DFT results

- LiV2N3 (space group C2/m): DFT-r2SCAN V/N 8.3 Å^3/atom